{"compound": "amorphous InGaZnO4 with a low mass density of 5.24 g cm⁻³", "system": "Zn atom (bonded to 4 O at 1.93 to 2.03 Å) (the higher in coupling of 2 such), defect-free, quenched sample 5", "method": "HSE06 on r2SCAN geometries", "remark": "such values missed their lab check; a learned potential made the glass", "quadrupole coupling C_Q of ⁶⁷Zn [MHz]": 29.5}